Computed values

Ga3AsBi2 (Imm2, no. 44)
functional: DFT (PBE)
remark: doubtful
electronic DOS in a window of about ±0.2 eV centered on the Fermi energy: 0.062 states/eV per atom